First-principles data

We ran AM05 on ThGeSe (space group I4/mmm) and found that its formation energy is -1.3 eV per atom. We ran DFT (PBEsol) on Sn$_2$Si$_3$ (space group Cm) (biaxial ε$_∥$ = +1%, (001) plane) and found that its lattice constant a is 21.73 Å, its lattice constant b is 4.195 Å, its lattice constant c is 5.835 Å, its density is 4.171 g/cm³, its mean distance to the nearest neighbour is 2.473 Å and its shortest distance from Sn to its first shell of neighbours is 2.580 Å. We ran PW91 on ZrNbMn (space group Imma) (uniaxial [001] strain of +1.6%) and found that its density of states within about 0.2 eV of the Fermi level is 0.859 states/eV per atom and its largest spin moment on one atom is 0.001 μB. We ran DFT (PBE) on CrCoBr$_4$ (space group Cmmm) and found that its density of states within about 0.2 eV of the Fermi level is 0.723 states/eV per atom, its spin polarisation near the Fermi level is 99.94 % and its largest spin moment on one atom is 3.016 μB. We ran r2SCAN meta-GGA on TaNbN (space group Cm) (uniaxial [100] strain of -0.8%) and found that its lattice constant a is 5.257 Å, its lattice constant b is 9.197 Å, its lattice constant c is 4.970 Å, its density is 11.94 g/cm³, its mean distance to the nearest neighbour is 2.148 Å and its shortest distance from Ta to its first shell of neighbours is 2.130 Å. We ran r2SCAN meta-GGA on L12 TiZn$_3$ and found that its density of states within about 0.2 eV of the Fermi level is 0.749 states/eV per atom, its mean Fermi velocity is 3.851 10⁵ m/s, its shear modulus (Hill average) is 47.67 GPa, its Young's modulus (Hill average) is 125.4 GPa, its elastic constant C11 is 139.1 GPa and its elastic constant C12 is 99.93 GPa. When cubic potassium silicofluoride is calculated with DFT (PBEsol) (remark: doubtful), the hole mass (harmonic mean over directions) is 5.450 m_e. When cubic caesium tin bromide (space group Pm$\bar{3}$m) is calculated with WC, the volume is 38 Å³ per atom.